formula  space group  system  theory  remark  result
K$_5$AuIBr$_3$  #8  -  DFT (PBEsol)  -  energy of formation -1.4 eV/atom
10H-SiC  #156  at 4 GPa  DFT (r2SCAN)  -  change in volume -1.685 %
Fe$_2$Pd$_4$CuPt  #65  -  DFT (PBEsol)  -  net moment 0.9 μB/atom
In$_3$IrAu$_2$  #123  at the lattice parameters of Mg$_3$IrAu$_2$  DFT (PBEsol)  without LO-TO splitting  top optical phonon 197 cm-1